According to PET-OMAD-S (machine-learned potential), a 2D slab of BiAsSeTe2 has a ΔHf of -0.1 eV per atom.

Measurements on SnSe (Pnma) find a formation enthalpy of -94.1 kJ/mol (298 K). At the GGA-PBE level, NaCl-type tin(II) selenide (remark: doubtful: it includes the strain energy of another functional's geometry) shows a ΔHf of -0.4 eV per atom.

At the RPBE level, L12 AgPt3 (Pm-3m, #221) (remark: doubtful: it includes the strain energy of another functional's geometry) shows a ΔHf of 0.1 eV per atom.

At the LDA level, In5P4As (R3m) (remark: doubtful: it includes the strain energy of another functional's geometry) shows a ΔHf of -0.2 eV per atom.

According to WC, monoclinic ordered Si0.5Ge0.5 (Pm, #6) (remark: doubtful: it includes the strain energy of another functional's geometry) has a ΔHf of 0.0 eV per atom.

At the WC level, orthorhombic HfNiSi2 (Pmn2_1, #31) (remark: doubtful: it includes the strain energy of another functional's geometry) shows a ΔHf of -0.6 eV per atom.

In experiments on NbN (phase not stated), the formation enthalpy is -236.4 kJ/mol (298.15 K). According to GGA-PBE, WC-type niobium mononitride (remark: doubtful: it includes the strain energy of another functional's geometry) has a ΔHf of -1.4 eV per atom.

At the SevenNet-l3i5 (machine-learned potential) level, ZrVTe8 (P422) shows a ΔHf of -0.4 eV per atom.

According to SevenNet-l3i5 (machine-learned potential), monoclinic ordered Sn0.4Ge0.6Se0.4Te0.2S0.4 (Cm, #8) has a ΔHf of -0.3 eV per atom.

At the r²SCAN+rVV10+SOC level, hexagonal Zr5AuSn3 (P6_3/mcm, #193) shows a ΔHf of -0.7 eV per atom.

According to GGA-PBEsol, tetragonal Ru2Al3 (I4/mmm, #139) has a ΔHf of -0.7 eV per atom.

According to PET-MAD-S 1.6 (machine-learned potential), MgPbSeTe (R3m) has a ΔHf of -0.9 eV per atom.

At the GGA-PBE level, Ge3CSi16 (P1) shows a ΔHf of 0.1 eV per atom.

According to MACE-MPA-0 (machine-learned potential), rhombohedral La4Hf3O12 (R-3, #148) has a ΔHf of -3.7 eV per atom.

According to r²SCAN+rVV10, monoclinic ZrSnS2Se2 (Cm, #8) (remark: doubtful: it includes the strain energy of another functional's geometry) has a ΔHf of -1.0 eV per atom.

According to GGA-PBE, monoclinic ordered GeS0.4Te0.6 (Cm, #8) (remark: doubtful: it includes the strain energy of another functional's geometry) has a ΔHf of -0.1 eV per atom.

At the GGA-PBE level, monoclinic ordered In0.5Al0.5B2N3 (Cm, #8) (remark: doubtful: it includes the strain energy of another functional's geometry) shows a ΔHf of -0.6 eV per atom.

According to r²SCAN, Pd2Pt2Al3Ge (P1) (remark: doubtful: it includes the strain energy of another functional's geometry) has a ΔHf of -0.9 eV per atom.

According to PET-OMAD-S (machine-learned potential), a 2D slab of ordered WTe0.75S1.25 has a ΔHf of -0.5 eV per atom.

According to WC, orthorhombic Pb3S2Se (Imm2, #44) (remark: doubtful: it includes the strain energy of another functional's geometry) has a ΔHf of -0.6 eV per atom.

In the lab, AlCu (C2/m) shows a formation enthalpy of -9.8 kcal/mol, or -0.212 eV/atom (298 K). According to GGA-PBE, tetragonal AlCu (P4/mmm, #123) (remark: doubtful: it includes the strain energy of another functional's geometry) has a ΔHf of -0.1 eV per atom.

According to r²SCAN, Pd4TeSe7 (R3) has a ΔHf of -0.3 eV per atom.

In experiments on Sc2O3 (cubic, Ia-3), the formation enthalpy is -1908 kJ/mol, or -3.955 eV/atom (298 K). At the revPBE level, rhombohedral scandium(III) oxide (Sc2O3) (R-3c, #167) (remark: doubtful: it includes the strain energy of another functional's geometry) shows a ΔHf of -3.4 eV per atom.

At the SevenNet-l3i5 (machine-learned potential) level, Ga2AlPAs2 (Cm) shows a ΔHf of -0.4 eV per atom.

At the r²SCAN+D3(BJ) level, trigonal ordered In0.5Al0.25Ga0.25Te (P3m1, #156) shows a ΔHf of -0.4 eV per atom.

At the GGA-PBEsol level, orthorhombic Sr3LaSi8 (C222, #21) (remark: doubtful: it includes the strain energy of another functional's geometry) shows a ΔHf of -0.6 eV per atom.

According to r²SCAN, IrPtSi2 (Pmn21) has a ΔHf of -0.8 eV per atom.

According to PBE+D3(BJ), monoclinic FeNbTe3 (P2_1/m, #11) has a ΔHf of -0.3 eV per atom.

At the r²SCAN level, triclinic ordered Sn0.25Si0.5Ge0.25O2 (P1, #1) shows a ΔHf of -2.3 eV per atom.

At the LDA level, monoclinic CdMnCl4 (P2/m, #10) (remark: doubtful: it includes the strain energy of another functional's geometry) shows a ΔHf of -1.1 eV per atom.

According to r²SCAN+rVV10, SnBiSbTe4 (P21/m) (remark: doubtful: it includes the strain energy of another functional's geometry) has a ΔHf of -0.2 eV per atom.

According to GGA-PBEsol, tetragonal SrHfBi4Sb2 (P-4m2, #115) has a ΔHf of -0.2 eV per atom.